Relaxed structures from a DFT study of WF6 adsorbed on bare GaSb(110)

They can include metastable forms and reference structures, such as a clean host or a free molecule. Learned potentials proposed many of the starting structures, and made any amorphous part.

A slab (F6Ga30Sb30W), relaxed in r2SCAN+rVV10 with the first 24 atoms held:
67
Lattice="12.9496 0 0 0 12.209 0 0 0 30" pbc="T T F"
Sb 2.157 4.775 5.002
Sb 6.475 4.777 5
Sb 10.793 4.775 5.002
Sb 2.159 10.876 5
Sb 6.475 10.875 5.001
Sb 10.791 10.876 5
Ga 0 3.484 5.759
Ga 4.317 3.487 5.758
Ga 8.633 3.487 5.758
Ga 0 9.585 5.756
Ga 4.316 9.586 5.758
Ga 8.633 9.586 5.758
Sb 0 1.48 7.437
Sb 4.318 1.482 7.436
Sb 8.632 1.482 7.436
Ga 2.156 6.043 7.356
Ga 6.475 6.041 7.355
Ga 10.794 6.043 7.356
Sb 0 7.59 7.443
Sb 4.316 7.584 7.438
Sb 8.634 7.584 7.438
Ga 2.16 12.147 7.351
Ga 6.475 12.145 7.352
Ga 10.789 12.147 7.351
Ga 0 3.031 9.59
Ga 4.317 3.028 9.593
Ga 8.634 3.031 9.59
Sb 2.158 4.575 9.588
Sb 6.475 4.575 9.587
Sb 10.792 4.578 9.59
Ga 0.001 9.144 9.593
Ga 4.317 9.146 9.573
Ga 8.633 9.139 9.589
Sb 2.159 10.69 9.588
Sb 6.476 10.687 9.588
Sb 10.791 10.687 9.588
Sb 0.004 1.478 11.741
Sb 4.318 1.474 11.746
Sb 8.629 1.477 11.74
Sb 0.003 7.587 11.741
Sb 4.317 7.595 11.702
Sb 8.632 7.586 11.739
Ga 2.166 6.047 11.817
Ga 6.468 6.048 11.816
Ga 10.792 6.046 11.82
Ga 2.159 12.134 11.837
Ga 6.475 12.132 11.838
Ga 10.792 12.146 11.826
Ga -0.001 3.489 13.413
Ga 4.319 3.484 13.421
Ga 8.638 3.487 13.411
Ga 0.004 9.587 13.428
Ga 8.629 9.585 13.427
Ga 4.316 9.514 13.48
Sb 2.162 4.779 14.17
Sb 6.478 4.777 14.167
Sb 10.793 4.778 14.175
Sb 2.163 10.868 14.184
Sb 6.471 10.866 14.186
Sb 10.791 10.875 14.175
F 4.283 7.919 15.217
F 4.356 5.933 16.92
F 6.235 7.745 16.906
W 4.405 7.767 17.101
F 2.567 7.817 17.155
F 4.448 9.613 17.181
F 4.529 7.634 18.927

A slab (F6Ga30Sb30W), relaxed in r2SCAN+rVV10 with the first 24 atoms held:
67
Lattice="12.9496 0 0 0 12.209 0 0 0 30" pbc="T T F"
Sb 2.157 4.775 5.002
Sb 6.475 4.777 5
Sb 10.793 4.775 5.002
Sb 2.159 10.876 5
Sb 6.475 10.875 5.001
Sb 10.791 10.876 5
Ga 0 3.484 5.759
Ga 4.317 3.487 5.758
Ga 8.633 3.487 5.758
Ga 0 9.585 5.756
Ga 4.316 9.586 5.758
Ga 8.633 9.586 5.758
Sb 0 1.48 7.437
Sb 4.318 1.482 7.436
Sb 8.632 1.482 7.436
Ga 2.156 6.043 7.356
Ga 6.475 6.041 7.355
Ga 10.794 6.043 7.356
Sb 0 7.59 7.443
Sb 4.316 7.584 7.438
Sb 8.634 7.584 7.438
Ga 2.16 12.147 7.351
Ga 6.475 12.145 7.352
Ga 10.789 12.147 7.351
Ga 0.001 3.008 9.608
Ga 4.301 3.029 9.589
Ga 8.65 3.029 9.589
Sb 6.475 4.549 9.557
Sb 2.148 4.572 9.593
Sb 10.803 4.572 9.593
Ga 0.001 9.14 9.597
Ga 4.311 9.159 9.572
Ga 8.64 9.159 9.572
Sb 2.153 10.694 9.594
Sb 6.475 10.699 9.594
Sb 10.798 10.694 9.594
Sb 4.312 1.468 11.739
Sb 8.64 1.468 11.739
Ga 6.476 6.111 11.693
Sb 0.001 7.586 11.749
Sb 4.305 7.606 11.702
Sb 8.647 7.606 11.701
Sb 0.001 1.459 11.774
Ga 2.164 6.044 11.819
Ga 10.789 6.044 11.819
Ga 2.161 12.109 11.868
Ga 6.476 12.127 11.865
Ga 10.791 12.109 11.868
Ga 0.002 3.489 13.426
Ga 4.187 3.451 13.434
Ga 8.767 3.451 13.433
Ga 4.359 9.497 13.507
Ga 8.593 9.496 13.507
Ga 0.001 9.574 13.457
Sb 6.477 4.661 13.919
Sb 2.126 4.825 14.215
Sb 10.827 4.825 14.215
Sb 2.182 10.825 14.215
Sb 10.77 10.824 14.215
Sb 6.476 10.883 14.205
F 5.158 7.333 14.956
F 7.805 7.33 14.953
W 6.481 6.68 16.178
F 5.078 5.505 16.519
F 7.883 5.502 16.516
F 6.484 8.509 16.554
F 6.483 6.674 18.035

A slab (F6Ga30Sb30W), relaxed in r2SCAN+rVV10 with the first 24 atoms held:
67
Lattice="12.9496 0 0 0 12.209 0 0 0 30" pbc="T T F"
Sb 2.157 4.775 5.002
Sb 6.475 4.777 5
Sb 10.793 4.775 5.002
Sb 2.159 10.876 5
Sb 6.475 10.875 5.001
Sb 10.791 10.876 5
Ga 0 3.484 5.759
Ga 4.317 3.487 5.758
Ga 8.633 3.487 5.758
Ga 0 9.585 5.756
Ga 4.316 9.586 5.758
Ga 8.633 9.586 5.758
Sb 0 1.48 7.437
Sb 4.318 1.482 7.436
Sb 8.632 1.482 7.436
Ga 2.156 6.043 7.356
Ga 6.475 6.041 7.355
Ga 10.794 6.043 7.356
Sb 0 7.59 7.443
Sb 4.316 7.584 7.438
Sb 8.634 7.584 7.438
Ga 2.16 12.147 7.351
Ga 6.475 12.145 7.352
Ga 10.789 12.147 7.351
Ga 0 3.034 9.589
Ga 4.316 3.041 9.573
Ga 8.632 3.035 9.589
Sb 2.156 4.582 9.589
Sb 6.476 4.582 9.589
Sb 10.791 4.58 9.59
Ga 0 9.142 9.593
Ga 4.316 9.134 9.592
Ga 8.633 9.137 9.589
Sb 2.159 10.683 9.587
Sb 6.475 10.681 9.587
Sb 10.79 10.686 9.589
Sb 0.002 1.483 11.741
Sb 4.316 1.493 11.703
Sb 8.629 1.484 11.74
Sb 0.003 7.585 11.741
Sb 4.316 7.579 11.745
Sb 8.629 7.585 11.74
Ga 2.157 6.03 11.837
Ga 6.475 6.031 11.836
Ga 10.791 6.044 11.826
Ga 2.165 12.153 11.816
Ga 6.467 12.153 11.816
Ga 10.79 12.153 11.821
Ga 0.003 3.484 13.427
Ga 8.63 3.485 13.426
Ga 4.315 9.588 13.42
Ga 8.634 9.595 13.413
Ga 12.944 9.594 13.413
Ga 4.317 3.412 13.48
Sb 2.161 4.765 14.185
Sb 6.471 4.766 14.184
Sb 10.791 4.774 14.176
Sb 2.158 10.883 14.168
Sb 6.471 10.884 14.17
Sb 10.79 10.886 14.175
F 4.332 1.831 15.22
F 2.426 1.713 16.965
F 4.274 12.078 16.951
W 4.26 1.706 17.108
F 6.1 1.726 17.111
F 4.253 3.553 17.164
F 4.186 1.599 18.939

A slab (F6Ga30Sb30W), relaxed in r2SCAN+rVV10 with the first 24 atoms held:
67
Lattice="12.9496 0 0 0 12.209 0 0 0 30" pbc="T T F"
Sb 2.157 4.775 5.002
Sb 6.475 4.777 5
Sb 10.793 4.775 5.002
Sb 2.159 10.876 5
Sb 6.475 10.875 5.001
Sb 10.791 10.876 5
Ga 0 3.484 5.759
Ga 4.317 3.487 5.758
Ga 8.633 3.487 5.758
Ga 0 9.585 5.756
Ga 4.316 9.586 5.758
Ga 8.633 9.586 5.758
Sb 0 1.48 7.437
Sb 4.318 1.482 7.436
Sb 8.632 1.482 7.436
Ga 2.156 6.043 7.356
Ga 6.475 6.041 7.355
Ga 10.794 6.043 7.356
Sb 0 7.59 7.443
Sb 4.316 7.584 7.438
Sb 8.634 7.584 7.438
Ga 2.16 12.147 7.351
Ga 6.475 12.145 7.352
Ga 10.789 12.147 7.351
Ga 0 3.007 9.608
Ga 4.301 3.028 9.589
Ga 8.649 3.028 9.589
Sb 6.475 4.549 9.557
Sb 2.148 4.572 9.593
Sb 10.802 4.572 9.593
Ga 0 9.14 9.597
Ga 4.31 9.159 9.572
Ga 8.64 9.159 9.572
Sb 2.152 10.694 9.594
Sb 6.475 10.699 9.594
Sb 10.798 10.694 9.594
Sb 4.311 1.467 11.739
Sb 8.639 1.467 11.739
Ga 6.475 6.111 11.693
Sb 0 7.585 11.75
Sb 4.304 7.606 11.701
Sb 8.646 7.606 11.701
Sb 0 1.458 11.774
Ga 2.163 6.044 11.82
Ga 10.787 6.043 11.82
Ga 2.16 12.108 11.869
Ga 6.475 12.126 11.866
Ga 10.79 12.108 11.869
Ga 4.184 3.45 13.434
Ga 8.766 3.449 13.434
Ga 0 3.489 13.427
Ga 4.358 9.496 13.508
Ga 8.591 9.495 13.508
Ga 0 9.573 13.457
Sb 6.475 4.659 13.917
Sb 2.124 4.825 14.215
Sb 10.826 4.825 14.215
Sb 2.18 10.824 14.215
Sb 10.769 10.824 14.216
Sb 6.475 10.882 14.206
F 5.154 7.329 14.951
F 7.801 7.328 14.952
W 6.477 6.677 16.176
F 5.073 5.501 16.516
F 7.879 5.499 16.516
F 6.477 8.507 16.551
F 6.477 6.672 18.033
